Computed values

Q: What does DFT-PBEsol give for Cd4Hg4Te3SSe4 (#160)?
A: The E_mix (ref. CdHgSSe and CdHgTeSe, both R3m) is 6.405 meV atom⁻¹.